First-principles data

Calculations on Y4Zr3N8 (P4132) with DFT (r2SCAN) yield a compression modulus of 175 GPa.